Calculated properties

## gas-phase ion-pair formation e⁻ + RuMe4 → RuMe3⁺ + CH3⁻ + e⁻
PBE0-D3(BJ)//ωB97X-D3(BJ) results
remark: not checked against measurements
thermodynamic threshold (T = 0 K): 9.93 eV

## isolated Li⁰–Y⁰ atom pair, lowest electronic state found, relative to the separate atoms
scalar-relativistic Hartree-Fock results
remark: not checked against measurements
energy relative to the separated atoms at R = 0.35 Å: 757.2 eV
energy relative to the separated atoms at R = 0.4 Å: 551.5 eV
energy relative to the separated atoms at R = 0.45 Å: 406.2 eV
energy relative to the separated atoms at R = 0.5 Å: 303.6 eV
energy relative to the separated atoms at R = 0.6 Å: 179.2 eV
energy relative to the separated atoms at R = 0.7 Å: 113.3 eV

## otherwise H-covered 4H-SiC(11-20), band of the bend of SiH bonded to three C (6 modes per cell) at the reacting site before the step SiH4(g) → SiH3* + H* (at two bonded surface atoms (bare Si and bare C)), 1.1 nm² cell
DFT-PBEsol results
remark: not checked against measurements; less sure, as it couples to atoms that were held
integrated IR absorption intensity per cell, polarised along the surface normal: 13 km/mol

## alpha-alumina in #167, Br_O defect
DFT (r2SCAN) results
remark: this charge state isn't settled
minimum Br–Al interatomic distance in charge state 0: 2.20 Å
off-center distance of the Br dopant, charge state 0: 0.21 Å

## antipolar orthorhombic (Pbca) HfO2 with Nd on 12.5% of the cation sites and compensating vacancies on 3.12% of the O sites, stress-free, one quasi-random Hf28Nd4O62 cell
DFT-PBEsol results
remark: not checked against measurements
pseudocubic short-axis length: 5.073 Å
median of the three pseudocubic lattice parameters: 5.132 Å
length of the longest pseudocubic cell edge: 5.232 Å

## tantalum carbide in #225, Pt_Ta defect
optB86b-vdW on r²SCAN geometries results
remark: not checked against measurements
solution energy of Pt relative to bulk Pt and bulk Ta: 5.33 eV

## O_i at the Σ17 (1 -5 5)/(-7 -1 1) asymmetric GB of bcc Mo, 61.9° misorientation, site ranked 3 of 60 from the most stable by a learned potential, 0.71 solute atoms per nm²
LAK + Landauer transport results
remark: the same calculation in r2SCAN missed its lab check on pure metals' clean boundaries; the solute changed the boundary's structure
solute-induced increase in specific grain boundary resistance: 0.006 fΩ m²
area-specific resistance: 1.03 fΩ m²
R̄ (incident from (1 -5 5) grain): 53.2 %
R̄ (incident from (-7 -1 1) grain): 55.9 %
G/A (Landauer): 0.5292 ×10¹⁵ S/m²

## hydroxylated α-cristobalite SiO2(101) with 4.9 single silanols per nm², reaction O-Hf(NEtMe)3* → O-HfH(NEtMe)2* + MeN=CHMe (β-hydride elimination; following O-H* + Hf(NEtMe)4 → O-Hf(NEtMe)3* + HNEtMe; the grafted Hf is bonded to one O and one OH of the surface), 1.63 nm² cell
r²SCAN+rVV10 results
remark: the saddle may be that of another motion
QTAIM (Bader) charge of the reacting Hf atom at the transition state: 2.52 e
QTAIM (Bader) charge of the reacting C atom at the transition state: 0.71 e
QTAIM (Bader) charge of the reacting N atom at the transition state: -1.33 e
QTAIM (Bader) charge of the reacting H atom at the transition state: -0.57 e

## amorphous In-Ga-Zn-O (In:Ga:Zn = 5:1:6), In atom (bonded to 6 O; 3.03 Å from the defect) at an O vacancy holding one H (charge -1; as H on metal; the missing O was bonded to 2 In and 2 Zn; nearest metals Zn at 1.8 Å, In at 2.0 Å, Zn at 2.3 Å, In at 2.7 Å and In at 3.7 Å)
DFT (r2SCAN) results
remark: such values missed their lab check, which had only other elements; a learned potential made the glass; it may ionize in a larger cell; metals trap two of the electrons, and in HSE06 such forms are almost never as stable as charge +1
¹¹⁵In C_Q: 173 MHz
EFG asymmetry parameter η: 0.57

## reaction Ru(Me-amd)* + O* → Ru(CH3NC(CH3)NCH2)* + OH* on Ru(10-11), Me-amd: N,N'-dimethylacetamidinate
harmonic transition-state theory on optB88-vdW//rev-vdW-DF2 results
remark: the same calculation in rev-vdW-DF2 missed its lab check on barriers
log₁₀(k1/s⁻¹), forward step, per site with θ = 1 for each adsorbed reactant, T = 200 °C: -1.9
log₁₀(k1/s⁻¹), forward step, per site with θ = 1 for each adsorbed reactant, T = 300 °C: 0.6
log₁₀(k1/s⁻¹), forward step, per site with θ = 1 for each adsorbed reactant, T = 400 °C: 2.4
log10(k_rev/s⁻¹) at 300 °C, per site at unit coverages: 1.6

## silicon, Nb_i defect, in its lowest form at each charge
DD-r²SCAN results
lowest eigenvalue of the elastic dipole tensor in charge state 0 (positive for lattice expansion): 4.2 eV
intermediate eigenvalue of the elastic dipole tensor in charge state 0 (positive for lattice expansion): 4.2 eV
highest principal component of the elastic dipole tensor, P_max (charge state 0, positive for expansion of the host): 5.7 eV

## gas-phase dissociation HfBr(NMe2)2⁻ → HfBr(NMe2) + NMe2⁻
ωB97M-V//ωB97X-D3(BJ) results
remark: not checked against measurements; the spin-orbit correction may lower a closed shell slightly too much
D(0 K): 3.85 eV

## amorphous In-Ga-Zn oxide (In:Ga:Zn = 2:1:2), O atom (bonded to 2 In, 1 Ga and 1 Zn; 3.45 Å from the defect) at interstitial H (charge +1; as a hydroxyl; nearest metals Ga at 2.3 Å, Ga at 2.3 Å, Zn at 2.7 Å, In at 2.8 Å and Zn at 3.0 Å)
DFT (r2SCAN) results
remark: such values missed their lab check; a learned potential made the glass
nuclear quadrupole coupling constant C_Q of ¹⁷O: 3.32 MHz
EFG asymmetry parameter η: 0.88

## indium gallium zinc oxide in #160, Cr_i defect
hybrid DFT (HSE06) results
remark: the guest may have taken a host atom's site; this charge state isn't settled
minimum Cr–O interatomic distance in charge state +6: 1.63 Å
minimum Cr–O interatomic distance in charge state +4: 1.75 Å

## indium phosphide in #216, Sc_In at the (111) CTB, a rotation twin, charge 0
HSE06 on r²SCAN geometries (VASP) results
remark: not checked against measurements
E_seg at the site nearest the fault plane, negative for binding: -0.029 eV

## Cl⁻ production by DEA to gas-phase SiHClI with SiHI as the neutral fragment
ωB97M-V//ωB97X-D3(BJ) results
remark: not checked against measurements
thermodynamic threshold (T = 0 K): -0.35 eV

## isolated B⁰–Ni⁰ atom pair, lowest electronic state found, relative to the separate atoms
scalar-relativistic ωB97M-V results
remark: not checked against measurements
energy relative to the separated atoms at R = 1.4 Å: -1.542 eV

## amorphous In-Ga-Zn-O (In:Ga:Zn = 4:1:1), O atom (bonded to 4 In; 3.52 Å from the defect) at an O vacancy (charge +2; the missing O was bonded to 3 In and 1 Zn; nearest metals In at 2.4 Å, In at 2.6 Å, Zn at 2.6 Å, In at 2.7 Å and In at 3.3 Å)
LAK on r²SCAN geometries results
remark: such values missed their lab check; a learned potential made the glass
nuclear quadrupole coupling constant C_Q of ¹⁷O: -2.22 MHz

## NiAl(110) + 4.3 S/nm² (adsorbed on the bare surface), 0.92 nm² cell
r²SCAN+rVV10 results
remark: from a provisional projection
⟨ICOHP⟩ of intact Al–Ni back bonds, before modification, surface Al sites taking up 1 added S: -1.42 eV
mean ICOHP of remaining aluminum–nickel back bonds after the modification at surface Al attached to 1 added S: -1.31 eV

## gaseous TaO(OH)⁻, doublet, anion of: hydroxooxotantalum
ωB97X-D3(BJ) results
shortest center-to-ligand Ta-O distance: 1.744 Å
longest center-to-ligand Ta–O distance: 1.965 Å
oxygen–tantalum–oxygen angle: 125 degrees

## Σ97 (978)[11-2] symmetric tilt grain boundary in bcc Ta
DFT (r2SCAN) results
remark: not checked against measurements; may depend on the cell's size
work of separation of the interface: 4.47 J m-2

## Cu(100) surface carrying 11.8 adsorbed bromine atoms per nm², with no termination before adsorption, reaction HBr(g) → Br(surface) + 1/2 H2(g), 1.01 nm² cell
RPBE//r²SCAN+rVV10 results
remark: r2SCAN+rVV10 missed its lab check; a rebuilt layer, which a real surface needn't reach
mean ΔE_rxn from zero up to this coverage: -0.48 eV

## wurtzite-phase Al0.67Sc0.33N (0001) layer between two grounded C-terminated TaC (111) contacts, 8 cation planes thick, ordered alloy with zigzag chains of the rarer cation, rock-salt TaC strained to fit the film, abrupt single-domain model, at the interface that the polarization points away from
r²SCAN+rVV10 results
remark: not checked against measurements
N(film)–C(electrode) contacts per unit interface area: 10.9 per nm²
closest N(film)···C(electrode) contact: 1.44 Å
average N(film)–C(electrode) contact distance: 1.45 Å
Sc(film)–C(electrode) contacts per unit interface area: 10.9 per nm²
closest Sc(film)···C(electrode) contact: 2.34 Å
average Sc(film)–C(electrode) contact distance: 2.34 Å

## pristine (100) surface of TiN, reaction Mo(NMe2)4 → C8H23MoN4* + H* (by C-H scission, on the surface's metal atoms; Mo(NMe2)4 = tetrakis(dimethylamido)molybdenum) at a full inhibitor layer of acetic acid (bound by AcOH → C2H3O2* + ½ H2; 5.6 per nm²), 1.78 nm² cell
rev-vdW-DF2//r²SCAN+rVV10 results
remark: not checked against measurements; from a constrained structure, not a true saddle; its electronic state is in doubt
reaction barrier from the adsorbed state: 3.45 eV

## 1/2[1 -1 1](3 1 0) APB in IrAl (CsCl structure)
PBEsol with spin–orbit coupling + Landauer transport results
remark: the same calculation in r2SCAN missed its lab check on pure metals' clean boundaries
area-specific resistance: 4.63 fΩ m²
mean electron reflectance: 59.3 %
G/A (Landauer): 0.1281 ×10¹⁵ S/m²

## isolated Ni⁰–Cu⁰ atom pair, lowest electronic state found, spin-unrestricted
scalar-relativistic r²SCAN results
Nα − Nβ at R = 0.6 Å: 1
Nα − Nβ at R = 0.7 Å: 1
Nα − Nβ at R = 0.8 Å: 5
Nα − Nβ at R = 0.9 Å: 3
Nα − Nβ at R = 1.1 Å: 1
Nα − Nβ at R = 1.2 Å: 1

## wurtzite-structure AlN with 8.33% of its cation sites occupied by Y, (0001) film at 0% biaxial strain, one quasi-random Al44Y4N48 cell
DFT-PBEsol results
remark: the same calculation in HSE06 missed its lab check
calculated electronic band gap (counting any defect levels): 3.5 eV

## gallium nitride, Fe_Ga-V_N, charge +2, spin 2, about Cs symmetry, nucleus: Ga with 4 N at 1.92 to 1.95 Å, 3.24 Å from the atom with the most spin
PBEsol on HSE06 geometries results
remark: the isotropic part lacks core polarization
isotropic hyperfine parameter a(⁶⁹Ga): 19.2 MHz
b(⁶⁹Ga) (axial hf term, A∥ = a + 2b): 1.79 MHz

## slab of Si0.5Ge0.5(100)-(2×1) with one Cl at each end of every surface dimer, recoil ejection of SiCl from the surface, kick along the outward normal to the group SiCl as a whole, which has 1 Si-Si and 2 Si-Ge bonds to the surface and whose Si lies 2.05 Å below the highest atom, 1.22 nm² cell at 0 K
RPBE on r²SCAN geometries results
remark: not checked against measurements
rigid separation energy of neutral SiCl from the surface (no atoms relaxed): 4.80 eV

## bare, unpassivated (110) RuAl, F atom (bonded to Si, and to Ru of the surface) of intact adsorbed SiF4, coverage 1.00 per nm²
r²SCAN ΔSCF on r²SCAN+rVV10 geometries results
remark: its lab check passed, but had no case like this; partly dissociated, with a bond stretched by over 18%; at best metastable, as a reacted form is lower
F 1s core-electron binding energy (CEBE) from EF on a scale anchored to one measured line: 685.37 eV

## antipolar Pbca phase of Hf0.5Zr0.5O2 with Mg substituted on 6.25% of the cation sites and 3.12% of the O sites vacant for charge compensation, stress-free, one quasi-random Hf15Zr15Mg2O62 cell
HSE06 on r²SCAN+rVV10 geometries results
remark: not checked against measurements
calculated electronic band gap (counting any defect levels): 5.4 eV

## interstitial O in amorphous In-Ga-Zn oxide (In:Ga:Zn = 1:3:6), at a site where it rests at charge 0 as a peroxide ion, with O bonded to Zn at 1.96 Å, Zn at 1.98 Å, and O bonded to Zn at 2.01 Å, Zn at 2.07 Å
HISS results
remark: a learned potential made the glass; not checked against measurements, and a related check on crystals missed; one site in one model; includes a lasting rearrangement of the glass
(-2/0) defect level below the bottom of the conduction band: 1.57 eV
(-2/0) defect level above the top of the valence band: 2.05 eV